Ta(NH)Cl₂* + H* → Ta(NH)Cl* + HCl* on the N-terminated ε-TaN(101̄1) surface by harmonic transition-state theory on optB88-vdW//rev-vdW-DF2 (remark: the same calculation in rev-vdW-DF2 missed its lab check on barriers; a lower path, on which other bonds change too, may exist; the barrier may be far too high, as the path may not begin at the reactant's lowest pose; the saddle is mainly another motion than the bond's breaking; a reactant or product has no intact minimum) → log10(k_f/s⁻¹) at 200 °C, per site at unit coverages -25.0, log10(k_f/s⁻¹) at 300 °C, per site at unit coverages -18.1, log10(k_f/s⁻¹) at 400 °C, per site at unit coverages -13.2
the aqueous cleavage of the Si-N bond of Si(CH3)2(NH2)-NHSiH3 (a cluster model of SiCN) by acid hydrolysis with H3O⁺, 3 further explicit waters, etchant at 1 mol/L, associative path by PBE0-D3(BJ)/SMD//B3LYP-D4 (remark: this method missed its lab check; the change with temperature is unreliable; ωB97M-V's Si-N barriers are far below those from measured etch rates) → common logarithm of the transition-state theory (TST) rate per bond per second in 1 molar etchant at 80 °C 5.4, common logarithm of the transition-state theory (TST) rate per bond per second in 1 molar etchant at 160 °C 6.3
reaction MoCpN(CO)* → MoCpN* + CO* on Mo(110) by rev-vdW-DF2 (remark: this method puts whole depositions too far uphill) → surface reaction energy ΔE, each adsorbate in its own cell 0.70 eV
S adatom on clean TiN(100), coverage 0.86 per nm² by r2SCAN+rVV10 (remark: a bond of the surface opens) → shortest bond length between an S atom of the adsorbate and an Ti atom of the surface 2.14 Å
Cl–Ba pair (neutral atoms, isolated), lowest electronic state found, head-on collision, by centre-of-mass energy by scalar-relativistic CCSD(T) (remark: not checked against measurements) → r_min at 1 eV 1.974 Å, r_min at 3 eV 1.896 Å, r_min at 10 eV 1.718 Å, r_min at 30 eV 1.470 Å, r_min at 100 eV 1.158 Å, r_min at 300 eV 0.861 Å
nonpolar orthorhombic Pbcn polymorph of HfO₂, clamped to the polar phase's (111) plane at +2% biaxial strain, in its own lowest orientation by r2SCAN meta-GGA (remark: not checked against measurements) → pseudocubic short-axis length 5.004 Å, intermediate axis length of the pseudocubic unit cell 5.195 Å, maximum pseudocubic lattice parameter 5.561 Å
an O vacancy with added N near the interface of amorphous HfO2 on amorphous InGa3Zn2O8, 0.2 Å into the amorphous HfO2 from interface 1 by HISS (remark: one site in one model; a metastable level in HSE06; the glass itself may hold the carrier; includes a wider rearrangement of the stack; its depth differs with its charge; the same calculation in HSE06 missed its lab check) → +1/0 trap level above the valence band edge of amorphous InGa₃Zn₂O₈ 3.43 eV
unmodified ZrO₂(1̄11) in the monoclinic phase, ordered monolayer of the thiol C2H6S (R-SH → RS* + H*, R = ethyl, H* on a surface anion), 2.25 molecules per nm², 1 per cell by BEEF-vdW on rev-vdW-DF2 geometries (remark: this kind of calculation missed its lab check; such changes were mostly too negative) → work function shift ΔΦ on coating (vacuum-level step, excluding band bending) -0.68 eV